First-principles data

* rhombohedral Li2GeMoSe6 (space group R-3): PET-MAD-S 1.6 (machine-learned potential) lowest optical phonon at the zone centre (negative if imaginary) -125.1 cm⁻¹
* TiSiO4 (space group P2): rigid-ion Morse (force field) lowest optical phonon at the zone centre (negative if imaginary) 32.23 cm⁻¹
* trigonal Cu4AlGa3O8 (space group P-3m1): SevenNet-l3i5 (machine-learned potential) lowest optical phonon at the zone centre (negative if imaginary) 31.80 cm⁻¹
* orthorhombic Ag5PS4Cl2 (space group Amm2), sheared by +3.38% between the [001] and [100] axes: DFT (r2SCAN) lowest optical phonon at the zone centre (negative if imaginary) 23.69 cm⁻¹, mean electronic relative permittivity 5.711, long-wavelength refractive index (mean over directions) 2.390
* CrMoN2 (space group P-3m1): BLYP lowest optical phonon at the zone centre (negative if imaginary) 150.9 cm⁻¹
* tetragonal V2MnNi (space group P4/mmm): SevenNet-l3i5 (machine-learned potential) lowest optical phonon at the zone centre (negative if imaginary) 161.9 cm⁻¹
* cubic CaZrO3 (space group Pm-3m), at 3 GPa: DFT (r2SCAN) lowest optical phonon at the zone centre (negative if imaginary) -179.2 cm⁻¹
* tetragonal Mn6Mg2CN (space group P4/mmm): PET-OMat-S (machine-learned potential) lowest optical phonon at the zone centre (negative if imaginary) 106.6 cm⁻¹
* half-Heusler HfNiSi: SevenNet-0 (machine-learned potential) lowest optical phonon at the zone centre (negative if imaginary) 174.2 cm⁻¹
* Ga2PAs (space group P3m1), on the lattice of Al2PAs: DFT (PBEsol) lowest optical phonon at the zone centre (negative if imaginary) 63.51 cm⁻¹
* hexagonal titanium aluminide (space group P-6m2), (0001) in-plane biaxial strain of +1%: EAM (force field) lowest optical phonon at the zone centre (negative if imaginary) 181.8 cm⁻¹
* monoclinic Bi2ScAlO6 (space group C2/m): MACE-MPA-0 (machine-learned potential) lowest optical phonon at the zone centre (negative if imaginary) -217.3 cm⁻¹